First-principles data

Within r2SCAN+rVV10, a suspended 4-cation-layer-thick TiO2 membrane cut parallel to the (101) plane of anatase (I41/amd) (equilibrium in-plane lattice, per-area values based on the as-cut area, adsorbate-free) (remark: this method missed its lab check) is found to have a change from the bulk in the spacing between cation layers 1 and 2 (counted from the surface, mean of both faces) of 0.5 % and a change from the bulk in the spacing between cation layers 2 and 3 (counted from the surface, mean of both faces) of -0.2 %.
Within r2SCAN+rVV10, a Pca2_1 ZrO2 (001) slab in vacuum (8 cation layers) (Ps along c, 1 × (F⁻ adsorbed on the + face, F replacing O on the − face) per cell of area 27 Å²) (remark: not checked against measurements) is found to have a change from the bulk in the spacing between cation layers 1 and 2 (counted from the polarization's positive face) of -5.3 %, a change from the bulk in the spacing between cation layers 2 and 3 (counted from the polarization's positive face) of -0.9 %, a change from the bulk in the spacing between cation layers 3 and 4 (counted from the polarization's positive face) of -0.5 %, a change from the bulk in the spacing between cation layers 4 and 5 (counted from the polarization's positive face) of -0.2 %, a change from the bulk in the spacing between cation layers 5 and 6 (counted from the polarization's positive face) of -0.2 % and a change from the bulk in the spacing between cation layers 6 and 7 (counted from the polarization's positive face) of 0.5 %.
a freestanding Hf0.5Zr0.5O2 membrane with (010) faces and 6 cation layers, derived from the monoclinic P21/c polymorph (alternating Hf/Zr layers, coverage of 1 HF per 27 Å² surface cell on each side) was studied in r2SCAN+rVV10 (remark: not checked against measurements), where its change from the bulk in the spacing between cation layers 1 and 2 (counted from the surface, mean of both faces) equals 0.1 %, its change from the bulk in the spacing between cation layers 2 and 3 (counted from the surface, mean of both faces) equals 0.3 % and its change from the bulk in the spacing between cation layers 3 and 4 (counted from the surface, mean of both faces) equals -0.1 %.
Within r2SCAN+rVV10, a free-standing HfO2 slab (parent phase: cubic Fm-3m, orientation: (110), cation layers: 3) (clean slab with symmetry constraints) (remark: this method missed its lab check; keeps its phase only while its symmetry is held) is found to have a change from the bulk in the spacing between cation layers 1 and 2 (counted from the surface, mean of both faces) of -9.2 %.